crystal & method & remark & result \\
\hline
a single Bi adatom on bare GaAs(110) & transition-state theory on PBEsol with r2SCAN+rVV10's prefactor & the same calculation in r2SCAN+rVV10 missed its lab check on barriers & k$_{hop}$ per path along the easiest direction (T = 25 °C) 1.9e+07 s⁻¹; k$_{hop}$ per path along the easiest direction (T = 100 °C) 1.9e+08 s⁻¹; k$_{hop}$ per path along the easiest direction (T = 250 °C) 2.4e+09 s⁻¹; k$_{hop}$ per path along the easiest direction (T = 400 °C) 1e+10 s⁻¹ \\
single Na adatom on clean Ge(100)-p(2×2) with buckled dimers & transition-state theory on PBEsol with r2SCAN+rVV10's prefactor & the same calculation in r2SCAN+rVV10 missed its lab check on barriers; it lies within the top layers, so is no ordinary adatom & k$_{hop}$ per path along the easiest direction (T = 25 °C) 5.5e+10 s⁻¹ \\
H adatom on Pd(100) & transition-state theory on r2SCAN+rVV10 with PBEsol's prefactor & this method missed its lab check on barriers; the slab's magnetism may be an artefact; only a scale, as the barrier is under 3 kT & k$_{hop}$ per path along the easiest direction (T = 25 °C) 5.7e+10 s⁻¹; k$_{hop}$ per path along the easiest direction (T = 100 °C) 1.3e+11 s⁻¹; k$_{hop}$ per path along the easiest direction (T = 250 °C) 3.1e+11 s⁻¹; k$_{hop}$ per path along the easiest direction (T = 400 °C) 4.8e+11 s⁻¹ \\
single Ga adatom on clean TiN(100) & transition-state theory on rev-vdW-DF2 with r2SCAN+rVV10's prefactor & the same calculation in r2SCAN+rVV10 missed its lab check on barriers; the program warned about an electronic state & k$_{hop}$ per path along the easiest direction (T = 25 °C) 1.6e+07 s⁻¹; k$_{hop}$ per path along the easiest direction (T = 100 °C) 1.6e+08 s⁻¹; k$_{hop}$ per path along the easiest direction (T = 250 °C) 2.4e+09 s⁻¹; k$_{hop}$ per path along the easiest direction (T = 400 °C) 1e+10 s⁻¹ \\
one Pt atom adsorbed on θ-TaN(0001) with NH occupying every site of the next N layer & transition-state theory on rev-vdW-DF2 & the same calculation in r2SCAN+rVV10 missed its lab check on barriers; an idealized termination; the prefactor is assumed, and may be tenfold off & k$_{hop}$ per path along the easiest direction (T = 25 °C) 1.2e+09 s⁻¹; k$_{hop}$ per path along the easiest direction (T = 100 °C) 8.6e+09 s⁻¹; k$_{hop}$ per path along the easiest direction (T = 250 °C) 8.5e+10 s⁻¹; k$_{hop}$ per path along the easiest direction (T = 400 °C) 3.2e+11 s⁻¹ \\
single Zr adatom on clean AlN(10$\bar{1}$0) & transition-state theory on PBEsol with r2SCAN+rVV10's prefactor & the same calculation in r2SCAN+rVV10 missed its lab check on barriers & k$_{hop}$ per path along the easiest direction (T = 25 °C) 2.4e-07 s⁻¹; k$_{hop}$ per path along the easiest direction (T = 100 °C) 0.0020 s⁻¹; k$_{hop}$ per path along the easiest direction (T = 250 °C) 61 s⁻¹; k$_{hop}$ per path along the easiest direction (T = 400 °C) 19000 s⁻¹ \\
single Ta adatom on clean ZrN(100) & transition-state theory on rev-vdW-DF2 with r2SCAN+rVV10's prefactor & the same calculation in r2SCAN+rVV10 missed its lab check on barriers; the program warned about an electronic state & k$_{hop}$ per path along the easiest direction (T = 25 °C) 2.4e-08 s⁻¹; k$_{hop}$ per path along the easiest direction (T = 100 °C) 0.00024 s⁻¹; k$_{hop}$ per path along the easiest direction (T = 250 °C) 9.0 s⁻¹; k$_{hop}$ per path along the easiest direction (T = 400 °C) 3100 s⁻¹ \\
isolated Ta adatom on Pt(111) under 1.5% biaxial compressive strain & transition-state theory on RPBE with r2SCAN+rVV10's prefactor & not checked against measurements & k$_{hop}$ per path along the easiest direction (T = 25 °C) 8.8e+09 s⁻¹; k$_{hop}$ per path along the easiest direction (T = 100 °C) 2.9e+10 s⁻¹; k$_{hop}$ per path along the easiest direction (T = 250 °C) 1.1e+11 s⁻¹ \\
a single Mo adatom on Rh(111) with a quarter monolayer of N & transition-state theory on r2SCAN+rVV10 with PBEsol's prefactor & not checked against measurements; the slab's magnetism may be an artefact; the added element's arrangement is assumed & k$_{hop}$ per path along the easiest direction (T = 25 °C) 2.1e-05 s⁻¹; k$_{hop}$ per path along the easiest direction (T = 100 °C) 0.068 s⁻¹; k$_{hop}$ per path along the easiest direction (T = 250 °C) 700 s⁻¹; k$_{hop}$ per path along the easiest direction (T = 400 °C) 120000 s⁻¹ \\
single Fe adatom on bare CoSi2(111), ending in a Si-Co-Si trilayer & transition-state theory on r2SCAN+rVV10 & this method missed its lab check on barriers & k$_{hop}$ per path along the easiest direction (T = 25 °C) 2.8e-17 s⁻¹; k$_{hop}$ per path along the easiest direction (T = 100 °C) 2.4e-11 s⁻¹; k$_{hop}$ per path along the easiest direction (T = 250 °C) 0.00014 s⁻¹; k$_{hop}$ per path along the easiest direction (T = 400 °C) 0.78 s⁻¹ \\
Mg/β-Mo$_{2}$N(001) (single adatom, clean surface) & transition-state theory on r2SCAN+rVV10 with rev-vdW-DF2's prefactor & this method missed its lab check on barriers; the slab's magnetism may be an artefact & k$_{hop}$ per path along the easiest direction (T = 25 °C) 250000 s⁻¹; k$_{hop}$ per path along the easiest direction (T = 100 °C) 7.4e+06 s⁻¹; k$_{hop}$ per path along the easiest direction (T = 250 °C) 3.6e+08 s⁻¹; k$_{hop}$ per path along the easiest direction (T = 400 °C) 3e+09 s⁻¹ \\
B adatom on Ni(100) & transition-state theory on r2SCAN+rVV10 & this method missed its lab check on barriers; the prefactor is assumed, and may be tenfold off & k$_{hop}$ per path along the easiest direction (T = 25 °C) 1.8e-05 s⁻¹; k$_{hop}$ per path along the easiest direction (T = 100 °C) 0.077 s⁻¹; k$_{hop}$ per path along the easiest direction (T = 250 °C) 1100 s⁻¹; k$_{hop}$ per path along the easiest direction (T = 400 °C) 240000 s⁻¹ \\
V adatom on Zn(0001) & transition-state theory on PBEsol with r2SCAN+rVV10's prefactor & the same calculation in r2SCAN+rVV10 missed its lab check on barriers & k$_{hop}$ per path along the easiest direction (T = 25 °C) 2.2e+08 s⁻¹; k$_{hop}$ per path along the easiest direction (T = 100 °C) 1.6e+09 s⁻¹; k$_{hop}$ per path along the easiest direction (T = 250 °C) 1.6e+10 s⁻¹; k$_{hop}$ per path along the easiest direction (T = 400 °C) 5.5e+10 s⁻¹ \\
isolated Zn atom adsorbed on the basal plane of single-layer 1T-HfS$_{2}$ & transition-state theory on r2SCAN+rVV10 & this method missed its lab check on barriers; the prefactor is assumed, and may be tenfold off; only a scale, as the barrier is under 3 kT & k$_{hop}$ per path along the easiest direction (T = 25 °C) 1.3e+12 s⁻¹; k$_{hop}$ per path along the easiest direction (T = 100 °C) 2.2e+12 s⁻¹; k$_{hop}$ per path along the easiest direction (T = 250 °C) 4.4e+12 s⁻¹; k$_{hop}$ per path along the easiest direction (T = 400 °C) 6.9e+12 s⁻¹ \\
a single Cl adatom on Au(100) & transition-state theory on r2SCAN+rVV10 & this method missed its lab check on barriers & k$_{hop}$ per path along the easiest direction (T = 25 °C) 1.7e+10 s⁻¹; k$_{hop}$ per path along the easiest direction (T = 100 °C) 4.8e+10 s⁻¹ \\
isolated Bi atom adsorbed on the basal plane of single-layer 1T-SnS$_{2}$ & transition-state theory on PBEsol & the same calculation in r2SCAN+rVV10 missed its lab check on barriers; the prefactor is assumed, and may be tenfold off & k$_{hop}$ per path along the easiest direction (T = 25 °C) 9000 s⁻¹; k$_{hop}$ per path along the easiest direction (T = 100 °C) 670000 s⁻¹; k$_{hop}$ per path along the easiest direction (T = 250 °C) 1e+08 s⁻¹; k$_{hop}$ per path along the easiest direction (T = 400 °C) 1.7e+09 s⁻¹ \\